First-principles data

CuAlBr4 (I-4), on the lattice of CuAlCl4 by PET-MAD-S 1.6 (machine-learned potential) → lowest Γ-point phonon frequency excluding acoustic modes (imaginary reported as negative) 66.21 cm^-1
Al1 Ga3 Pd4 Y2 (Amm2, No. 38) by r²SCAN → lowest Γ-point phonon frequency excluding acoustic modes (imaginary reported as negative) 57.21 cm^-1
Hf1 Sb2 (I4/mcm, No. 140) by HSEsol → lowest Γ-point phonon frequency excluding acoustic modes (imaginary reported as negative) 54.88 cm^-1
Ir2 Mg1 Sn2 (P-3m1, No. 164), under biaxial strain of -0.75% in the (11-20) plane by PET-OMat-S (machine-learned potential) → lowest Γ-point phonon frequency excluding acoustic modes (imaginary reported as negative) 72.58 cm^-1